## RuSiO4 [No. 82]
r²SCAN results
theoretical energy band gap: 0.91 eV

## Rb4SiCl3 [I-43m]
HSE results
theoretical energy band gap: 2.60 eV

## hafnium manganese cobalt silicide (HfMn7Co16Si8) [No. 225]
r²SCAN results
theoretical energy band gap: 0.00 eV

## silver scandium chloride (Ag2ScCl7) [No. 2]
r²SCAN+rVV10 results
theoretical energy band gap: 0.19 eV

## α-ferric oxide [No. 167]
HSE06+D3 results
theoretical energy band gap: 3.42 eV
observed: band gap 2.2 eV (hematite)

## scandium magnesium silicide (Sc3MgSi) [No. 129]
r²SCAN results
theoretical energy band gap: 0.00 eV

## strontium calcium oxide (Sr2Ca3O5) [No. 12]
r²SCAN results
theoretical energy band gap: 4.00 eV

## aluminum oxyfluoride [No. 62]
HSE results
theoretical energy band gap: 7.30 eV

## lithium iron fluorosulfate [No. 12]
r²SCAN+U results
theoretical energy band gap: 2.65 eV

## SrTaSO7 [No. 2]
r²SCAN results
theoretical energy band gap: 1.15 eV

## Y2CoVN4 [C2]
r²SCAN results
theoretical energy band gap: 0.70 eV

## Ba3MgMn6Cu2As6Te2 [Imm2]
HSE results
theoretical energy band gap: 0.53 eV

## arsenic telluride [No. 36]
HSE results
theoretical energy band gap: 1.53 eV
observed: As2Te3 (amorphous): optical gap 0.82 eV (298 K, Tauc extrapolation, quadratic law, optical absorption)

## RbPaS3 [Pnma]
HSEsol results
theoretical energy band gap: 2.73 eV

## cobalt hafnium tin oxide (CoHfSnO6) [No. 19]
r²SCAN+U+rVV10 results
theoretical energy band gap: 1.66 eV

## barium zirconium molybdenum oxide (Ba2ZrMoO6) [No. 123]
r²SCAN+U results
theoretical energy band gap: 1.14 eV

## copper rhenium chloride (Cu2ReCl6) [No. 147]
r²SCAN+rVV10 results
theoretical energy band gap: 1.01 eV

## Cu2Mg3MnV4O16 [No. 12]
r²SCAN+U results
theoretical energy band gap: 0.70 eV

## bismuth cadmium oxide (Bi2CdO6) [No. 58]
r²SCAN results
theoretical energy band gap: 0.00 eV

## calcium iron oxide (CaFe3O4) [No. 121]
HSE results
theoretical energy band gap: 2.16 eV

## platinum(II) sulfate [No. 84]
HSEsol results
theoretical energy band gap: 4.22 eV

## Cu(OH)Br [No. 14]
r²SCAN+rVV10 results
theoretical energy band gap: 1.01 eV

## bismuth chromium oxide (BiCr2O5) [No. 14]
HSE results
theoretical energy band gap: 2.34 eV

## copper manganese oxide (Cu5MnO4) [No. 71]
r²SCAN+U results
theoretical energy band gap: 0.20 eV